Computed values

C (space group Fd-3m), As on C's site next to Be on C's site, charge 0, spin 1/2, about C3v symmetry | HSE06 | net unpaired spin on all arsenic atoms combined 0.23 electrons | net unpaired spin on all beryllium atoms combined 0.13 electrons | net unpaired spin on all carbon atoms combined 0.64 electrons